DFT results

Compound; Symmetry; System; Functional; Remark; Result; experimental value
alpha-B; #166; +1.5% uniaxial strain along [11-20]; TPSS; -; calculated Eg^dir 2.068 eV; B (amorphous): smallest direct gap = 2.08 eV (298 K, onset of direct absorption, tentative assignment, 0.37 um film, optical absorption)
AlPt; #221; on the lattice of PtCu; AM05; -; "density of states within about 0.2 eV of the Fermi energy 0.316 states/eV per atom; avg. Fermi velocity vF 10.29 10⁵ m/s"; -
PtLa2Se; #166; -; HSE06; without LO-TO splitting; maximum zone-center phonon frequency (no LO-TO splitting) 145 cm-1; -
PtCaN; #131; +4.5% biaxial strain in the (110) plane; mTASK; -; calculated band-gap energy 0.0 eV; -